At the r2SCAN with HSE06 band edges level, Nb_{Zr} in Ag₂F₂O₆Se₂Zr [Cmce] (at the chemical potentials of the host's decomposition phases) (remark: further charges may be stable) shows a formation energy with Fermi level in mid gap of 1.26 eV. At the r2SCAN with HSE06 band edges level, V_{Te} in gamma-O₂Te [P2₁2₁2₁] shows a transition level above valence band (+1/0) of 0.65 eV.